First-principles data

Calculations on TiTa4N6 in P6322 with Meep, on r2SCAN yield a wire-grid polarizer extinction ratio at 248 nm of 60.1 dB and a wire-grid transmittance T at λ = 248 nm of 41 %.

With r²SCAN, we obtain for Rb10Ca2O7 in C2 a volume per atom of 25.8 A^3/atom.

Calculations on tetragonal KSr₂BiTi₄O₁₂ in P4mm, tetragonal with r²SCAN yield a magnetic moment per atom of 0.00 Bohr magnetons per atom.

With r²SCAN, we obtain for rhombohedral Ni₆Fe₃S₈ in R3̄m, rhombohedral a largest atom-resolved magnetic moment of 3.09 Bohr magnetons, a magnetisation μ0M of 0.00 T and a magnitude of the spin polarisation P at the Fermi energy of 0.00 %.

As measured, Tl3AsSe3 (R3m) has a band gap of 1.3 eV. With HSE, we obtain for rhombohedral thallium arsenic selenide (Tl₃AsSe₃) in R3m, rhombohedral a theoretical minimum direct band gap of 1.02 eV.

Calculations on CsCuO in Cmcm (temperature: 300) with Boltzmann equation in r2SCAN+U yield an average lattice thermal conductivity at room temperature (r2SCAN+U) of 1.36 W m-1 K-1, a minimum over directions of the lattice thermal conductivity κl at room temperature from Boltzmann transport using r2SCAN with a Hubbard U correction of 0.78 W m-1 K-1, a lattice thermal conductivity anisotropy κ_max/κ_min at room temperature (r2SCAN+U, BTE) of 2.82, a r2SCAN+U BTE mode-averaged phonon linewidth normalized by frequency at room temperature of 5.62 % and a relative contribution of phonon coherences to the lattice thermal conductivity at room temperature (BTE, r2SCAN+U) of 8.18 %.

Calculations on triclinic PbThMo₁₀Re₂Se₄S₁₂ in P1̄, triclinic with HSE yield a theoretical energy band gap of 1.43 eV.

With HSE, we obtain for cubic ordered In₁.₅Ga₀.₅O₃ in Ia3̄, cubic a volume per atom of 12.2 A^3/atom.